formula	space group	case	method	result
NiRuCl6	R-3	-	r2SCAN+U+rVV10	bulk modulus 47 GPa
Sc6Ni8Ir8Si7	Fm-3m	-	DFT-r2SCAN	density 10.05 g/cm³; energy above competing phases 93 meV/atom; cohesive energy 6.00 eV/atom; states at Fermi level 0.70 per eV per atom
V2FeIr	P-3c1	-	DFT-r2SCAN	largest atomic moment 2.73 μB; magnetisation 0.00 T; size of the spin polarisation at Fermi level 0.00 %; lead of parallel spins over the best other order -19 meV per magnetic atom
InNb3O6	Pnma	-	DFT-r2SCAN	formation energy -2.47 eV per atom
ScBO3	P21	(100) surface	DFT-r2SCAN	surface energy 0.35 J/m²
non-modulated tetragonal Ni2FeGa	-	-	DFT-r2SCAN	volume 11.7 Å³ per atom
Zr2Ge3	C2221	-	DFT-r2SCAN	magnetic moment 0.00 μB per atom
FeF4	I41/amd	-	r2SCAN+U	bulk modulus 63 GPa